[GGA-PBEsol] trigonal Ga2AlN3 (P3m1, No. 156), -1% isotropic strain within the (11-20) plane: volume = 10.9 A^3/atom
[MACE-MPA-0 (machine-learned potential)] monoclinic ZrPtP2Cl2 (P2/m, No. 10): frequency of the lowest Γ-point optical mode (negative values denote imaginary frequencies) = -160.3 cm^-1
[PBE+D3(BJ)] trigonal TiAsCl (P3m1, No. 156), +1% isotropic strain within the (0001) plane: energy difference ΔE with respect to the unstrained lattice = 1.282 meV atom⁻¹, average in-plane stress (tensile positive) = 1.196 GPa
[AM05] TaTi3Si3Ge (Pm): DOS near EF (about ±0.2 eV) = 0.599 states/eV per atom
[MACE-MPA-0 (machine-learned potential)] orthorhombic MnVO4 (Cmmm, No. 65): bulk modulus B = 140 GPa
[GGA-PBEsol] orthorhombic ordered Ge0.25Si0.75O2 (Immm, No. 71), +4.5% [010]/[100] shear strain: average nearest-neighbor distance ⟨dNN⟩ = 1.773 Å, shortest Si–X distance (X in the first shell) = 1.731 Å, longest Si–neighbour distance in the first coordination sphere = 1.866 Å
[r²SCAN] hexagonal TaWS2Se2 (P-6m2, No. 187) (remark: doubtful: it includes the strain energy of another functional's geometry): formation enthalpy = -0.86 eV atom⁻¹
[r²SCAN] MoTe2 (molybdenum(IV) telluride), nanosheet, +0.5% equibiaxial in-plane strain: energy difference ΔE with respect to the unstrained lattice = 0.440 meV atom⁻¹, mean normal membrane stress (tension positive) = 0.539 N/m
[SevenNet-0 (machine-learned potential)] CrMoN2 (P3m1): formation enthalpy = -0.42 eV atom⁻¹
[GGA-PBE] monoclinic HfSi4Ge5 (Cm, No. 8): DOS near EF (about ±0.2 eV) = 0.138 states/eV per atom
[GGA-PBE] tetragonal Sr2TiIrO6 (P4/mcc, No. 124): mass per unit volume = 6.868 g/cm³, average nearest-neighbor distance ⟨dNN⟩ = 2.101 Å, a-axis length = 5.598 Å, length of lattice vector c = 7.890 Å
[PET-OMat-S (machine-learned potential)] tetragonal Mg2PbSn2S5 (I4/mmm, No. 139), +2% (001) biaxial strain, out-of-plane dimension fixed: energy difference ΔE with respect to the unstrained lattice = 7.382 meV atom⁻¹, average in-plane stress (tensile positive) = 2.428 GPa
[AM05] tetragonal Rb2InScSe4 (I-42m, No. 121): modulus of rigidity (Hill average) = 11.13 GPa, Hill Young's modulus EH = 28.09 GPa, second-order elastic constant C11 = 35.35 GPa, second-order elastic constant C12 = 7.30 GPa, second-order elastic constant C13 = 7.66 GPa
[GGA-PBEsol] Sn3SiO8 (R-3), +2.4% biaxial strain in the (0001) plane: electron effective mass = 0.15 m0
[PW91] hexagonal ScCoO3 (P63/mmc, No. 194), pressurized to 3 GPa: DOS near EF (about ±0.2 eV) = 0.480 states/eV per atom, spin polarization near EF = -79.53 %, largest on-site spin moment = 1.442 μB
[MACE-MPA-0 (machine-learned potential)] monoclinic FeNiB2 (P21/c, No. 14): energy difference ΔE with respect to the Pmn21 ordered configuration = -0.815 meV atom⁻¹
[rev-vdW-DF2] Sn7ZnO8 (Cm), +1% uniaxial strain along [100]: calculated bandgap energy = 0.48 eV
[GGA-PBEsol] Hf2TiSnS8, nanosheet: valence band maximum below the vacuum level = 6.27 eV
[PBEsol+SOC] cubic TlCl (thallium monochloride) (Fm-3m, No. 225): bulk modulus B = 24 GPa [measured: TlCl (Pm-3m): bulk modulus = 24 GPa (adiabatic)]
[MACE-MPA-0+D3(BJ) (machine-learned potential)] FeOCl-type zirconium chloronitride: bulk modulus B = 35 GPa
[GGA-PBE] monoclinic IrPtSi2 (P21/m, No. 11), +1.5% (001) biaxial strain, out-of-plane dimension fixed: DOS near EF (about ±0.2 eV) = 0.146 states/eV per atom, energy difference ΔE with respect to the unstrained lattice = 9.280 meV atom⁻¹, average in-plane stress (tensile positive) = 6.427 GPa
[r²SCAN] orthorhombic ordered Mg0.5Zn0.25Hg0.25S0.25Te0.75 (Pmm2, No. 25), -1% isotropic strain within the (001) plane: longest Zn–neighbour distance in the first coordination sphere = 2.630 Å, εzz (z normal to the (001) plane) = 1.305 %
[GGA-PBEsol] trigonal MgZn2O3 (P3m1, No. 156), -2.4% isotropic strain within the (0001) plane: hole effective mass (harmonic mean over directions) = 0.731 m0, energy difference ΔE with respect to the unstrained lattice = 9.624 meV atom⁻¹, average in-plane stress (tensile positive) = -5.355 GPa
[GGA-PBE] KIn2CSb (P4mm), +1.5% biaxial strain in the (001) plane: average in-plane stress (tensile positive) = 1.068 GPa